Computed values

DFT-r2SCAN predicts that tetragonal Pd₁₂FeMg₃ (P4/mmm) has a μ_Fe of 3.54 μ_B.

DFT-r2SCAN predicts that orthorhombic TcLi₃O₄ (Pmmn) has a heat of formation of -2.02 eV per atom.

DFT-r2SCAN predicts that rhombohedral NbSc₁₂C₇ (R3̄) has a bulk elastic modulus of 106 GPa.

r2SCAN+rVV10 gives monoclinic C₁₁H₁₃BrN₂O (P2₁) an energy separation between the two highest valence bands of 0.00 eV.

DFT-r2SCAN gives Y2Ir6B (Fm-3m) an imaginary part of the interband dielectric function at 0.5 eV of 35, an imaginary part of the interband dielectric function at 0.75 eV of 41, an imaginary part of the interband dielectric function at 1 eV of 38, an imaginary part of the interband dielectric function at 1.25 eV of 31, an imaginary part of the interband dielectric function at 1.5 eV of 18 and an imaginary part of the interband dielectric function at 2 eV of 15.

DFT-r2SCAN gives tetragonal Pd₉NiNb₂ (P4/mmm) a net magnetic moment μ of 0.00 μB/atom.

DFT-r2SCAN gives monoclinic Al₅Cu₂ (C2/c) an energy width ΔE of the hyperbolic window of 0.00 eV and an average interband dielectric loss factor ε″ over the 800–2500 nm band of 81.

r2SCAN+rVV10 gives monoclinic Rh₂TaTe₆ (C2/m) a closest Rh–Te contact distance of 2.64 Å and a closest Ta–Te contact distance of 2.72 Å.

r2SCAN+U+rVV10 shifted to the HSE06 gap predicts that monoclinic Fe₂CaI₈ (C2/m) has a long-wavelength limit of the optical refractive index n∞ of 2.16, an electronic contribution to the dielectric constant of 4.68, an index of refraction at 589 nm of 2.63, a long-wavelength Δn of 0.151, a birefringence at 589 nm of 0.520 and a direct absorption onset at α = 1 μm⁻¹ of 2.16 eV.

DFT-r2SCAN gives TlCoMnS3 (P21/m) a Co spin moment magnitude (with SOC) of 2.08 μ_B and a Mn spin moment magnitude (with SOC) of 3.62 μ_B.

DFT-r2SCAN gives rhombohedral RuNi₂Sc₄ (R3̄m) a reflectance dip wavelength of 600 nm and a dip reflectivity R_dip of 38 %.

r2SCAN+rVV10 gives rhombohedral Mg₂SeBr₂ (R3̄m) a ∂Eg/∂p of 19.8 meV/GPa, a calculated dE_g/d ln V of -0.51 eV, a calculated dE_g^dir/d ln V of -2.52 eV and a bulk modulus under hydrostatic loading of 25.6 GPa.

DFT-r2SCAN gives orthorhombic IrRh₂Mo (Amm2) a calculated Eg (with SOC) of 0.00 eV.

r2SCAN+rVV10 shifted to the HSE06 gap predicts that monoclinic NdI₂Br (C2/m) has a long-wavelength limit of the optical refractive index n∞ of 2.00, an electronic contribution to the dielectric constant of 3.99, an index of refraction at 589 nm of 2.08, a long-wavelength Δn of 0.075, a birefringence at 589 nm of 0.095 and an Abbe number of 16.

r2SCAN+rVV10 gives monoclinic DyTl₃Sb₂S₆ (C2/m) an average atomic basin volume of thallium from Bader analysis of 29.1 Å^3, an average atomic basin volume of dysprosium from Bader analysis of 15.9 Å^3, an average atomic basin volume of antimony from Bader analysis of 20.0 Å^3 and an average atomic basin volume of sulfur from Bader analysis of 27.2 Å^3.

DFT-r2SCAN predicts that orthorhombic Ni₅LaGe₂ (Immm) has a heat of formation of -0.38 eV per atom.